Simulation summary

At the LDA on r2SCAN+rVV10 geometries level, a shorted metal-ferroelectric-metal structure of Pca2_1 Hf0.5Zr0.5O2(111) with Ru(0001) as top and bottom electrodes (hcp ruthenium strained onto a cation-ordered film of 6 cation planes, sharp-interface monodomain model, P relative to the cubic CaF₂-type structure, 1/2 fluorine atom inserted per terminal cation at the upper interface, polarized from top to bottom) (remark: not checked against measurements) shows a top-interface n-type SBH change from its stoichiometric value of -0.03 eV.
According to LDA on r2SCAN+rVV10 geometries, ferroelectric orthorhombic (Pca2_1) Hf0.5Zr0.5O2(001) sandwiched between short-circuited Si-terminated CoSi2(001) electrodes (8 cation planes thick, ordered alloy, fluorite-type CoSi2 strained to fit the film, abrupt single-domain model, polarization counted from cubic fluorite, with 1 O removed for each outermost cation at its top interface, polarized away from the top interface) (remark: not checked against measurements; the electrode is strained by up to 5.1%) has a top-interface n-type SBH change from its stoichiometric value of -0.02 eV.
According to r2SCAN+rVV10, a shorted capacitor of polar (Pca21) Hf0.5Zr0.5O2 (001) between Mo(110) electrodes (8 cation planes thick, ordered alloy, bcc Mo strained to fit the film, abrupt single-domain model, polarization counted from cubic fluorite, with Y in place of all the outermost cations and 1/2 O removed for each outermost cation at its top interface, polarized away from the top interface) (remark: not checked against measurements) has a top-interface n-type SBH change from its stoichiometric value of 1.43 eV.
According to TASK on r2SCAN+rVV10 geometries, a shorted metal-ferroelectric-metal structure of Pca2_1 Hf0.5Zr0.5O2(001) with W(110) as top and bottom electrodes (8 cation planes thick, ordered alloy, bcc W strained to fit the film, single domain, polarization counted from cubic fluorite, with Si in place of all the outermost cations at its top interface, polarized away from the top interface) (remark: not checked against measurements; an interface reacted) has a top-interface n-type SBH change from its stoichiometric value of 0.08 eV.
At the RPBE on r2SCAN+rVV10 geometries level, tetragonal (P4mm) PbTiO3(001) sandwiched between SrO-terminated SrRuO3(001) electrodes under short-circuit conditions (17 cation planes thick, ending in TiO2, cubic perovskite SrRuO3 strained to fit the film, abrupt single-domain model, with Zr in place of all the outermost cations at its top interface, polarized away from the top interface) (remark: not checked against measurements; sensitive to spin; carriers spilled into the film in r2SCAN+rVV10, so barriers and fields reflect a pinned band edge, not the interface; sensitive to spin in the reference capacitor; carriers spilled into the film in r2SCAN+rVV10, so barriers and fields reflect a pinned band edge, not the interface in the reference capacitor) shows a top-interface n-type SBH change from its stoichiometric value of -0.41 eV.
According to LDA on r2SCAN+rVV10 geometries, tetragonal (P4mm) PbTiO3(001) sandwiched between short-circuited Pt(001) electrodes (17 cation planes thick, ending in PbO, fcc Pt strained to fit the film, abrupt single-domain model, with Ca in place of all the outermost cations at its top interface, polarized away from the top interface) (remark: not checked against measurements) has a top-interface n-type SBH change from its stoichiometric value of 0.15 eV.
At the RPBE on r2SCAN+rVV10 geometries level, tetragonal (P4mm) BaTiO3(001) sandwiched between RuO2-terminated SrRuO3(001) electrodes under short-circuit conditions (17 cation planes thick, ending in BaO, cubic perovskite SrRuO3 strained to fit the film, abrupt single-domain model, with La in place of all the outermost cations at its top interface, polarized away from the top interface) (remark: not checked against measurements; sensitive to spin; a band edge is near the Fermi level in r2SCAN+rVV10, so carriers may spill into the film; sensitive to spin in the reference capacitor) shows a top-interface n-type SBH change from its stoichiometric value of -0.59 eV.
According to RPBE on r2SCAN+rVV10 geometries, (001)-oriented polar orthorhombic Hf0.5Zr0.5O2 (space group Pca2_1) between short-circuited titanium-terminated TiN(111) electrodes (8 cation planes thick, ordered alloy, rock-salt TiN strained to fit the film, abrupt single-domain model, polarization counted from cubic fluorite, with 1 O added for each outermost cation at its top interface, polarized away from the top interface) (remark: not checked against measurements; the film became distorted at an interface; the reference film became distorted at an interface) has a top-interface n-type SBH change from its stoichiometric value of 0.57 eV.
At the PBEsol on r2SCAN+rVV10 geometries level, a short-circuited Al(111)/wurtzite Al0.67Sc0.33N(0001)/Al(111) capacitor (8 cation planes thick, ordered alloy with zigzag chains of the rarer cation, fcc Al strained to fit the film, abrupt single-domain model, with 1/3 N removed and 1/3 O added for each outermost cation at its top interface, polarized toward the top interface) (remark: not checked against measurements; an electrode reconstructed; a band edge may be pinned at the Fermi level; an electrode reconstructed in the reference capacitor) shows a top-interface n-type SBH change from its stoichiometric value of -0.63 eV.
According to LDA on r2SCAN+rVV10 geometries, a short-circuited Pt(111)/wurtzite Al0.67Sc0.33N(0001)/Pt(111) capacitor (8 cation planes thick, ordered alloy with zigzag chains of the rarer cation, fcc Pt strained to fit the film, abrupt single-domain model, with 2/3 N added for each outermost cation at its top interface, polarized away from the top interface) (remark: not checked against measurements; an electrode reconstructed) has a top-interface n-type SBH change from its stoichiometric value of 0.43 eV.
At the TASK on r2SCAN+rVV10 geometries level, (0001)-oriented wurtzite Al0.67Sc0.33N between short-circuited titanium-terminated TiN(111) electrodes (8 cation planes thick, ordered alloy with zigzag chains of the rarer cation, rock-salt TiN strained to fit the film, abrupt single-domain model, with 1/3 N removed for each outermost cation at its top interface, polarized toward the top interface) (remark: not checked against measurements; the electrode is strained by up to 5.6%) shows a top-interface n-type SBH change from its stoichiometric value of -1.25 eV.